1. tetragonal Ba3Fe2O6 (I4/mmm), transition: Néel: HSE06 fit to orders MFA antiferromagnetic ordering temperature T_N by total-energy mapping with the HSE06 hybrid functional 577 K, Curie-Weiss temperature from HSE06 energy mapping -648 K, magnon bandwidth from HSE06 energy mapping 60 meV, magnon speed from a fit to HSE06 energies of magnetic configurations 25.5 km s⁻¹